When a (100) slab of ordered Cd$_{0.8}$Hg$_{0.2}$Te in I-4m2 (9.2 Å film) is calculated with rev-vdW-DF2 (remark: doubtful: it includes the strain energy of another functional's geometry), the surface energy σ is 0.29 J/m².